- Co<sub>3</sub>PtS<sub>2</sub>Sn (#166): GGA-PBEsol volume 14.4 Å3/atom
- C<sub>3</sub>PbSn<sub>2</sub> (#156): GGA-PBEsol (remark: doubtful: the gap is so narrow that the bands may be crossed or inverted) calculated band gap 0.05 eV
- spinel CdS<sub>4</sub>Y<sub>2</sub> (#227): HSE06 calculated minimum vertical band gap 2.134 eV
- Ag<sub>3</sub>Al<sub>4</sub>Cu<sub>3</sub>La<sub>2</sub> (#38): GGA-PBE formation energy from the elements -0.35 eV per atom
- S<sub>3</sub>SeSnTi (#156): GGA-PBE (remark: doubtful: it includes the strain energy of another functional's geometry) formation energy from the elements -0.76 eV per atom
- Cd3In (Pm-3m): LDA (remark: without LO-TO splitting) maximum zone-center phonon frequency (no LO-TO splitting) 143 cm⁻¹
- TaTiC2 (R-3m): LDA volume 10.3 Å3/atom
- NiBr2 (R-3m): vdW-DF-C09 (remark: without LO-TO splitting) maximum zone-center phonon frequency (no LO-TO splitting) 205 cm⁻¹